Q: What does HSE06 on r²SCAN+rVV10 geometries give for a free-standing (001) film of 2 cation layers cut from monoclinic (P21/c) Hf0.5Zr0.5O2 (Hf and Zr in alternate planes, with 2 H2O taken up on each face per 27 Å² cell) (remark: not checked against measurements)?
A: The energy relative to the bulk monoclinic (P21/c) phase and free H2O at 0 K is 23.0 meV per cation.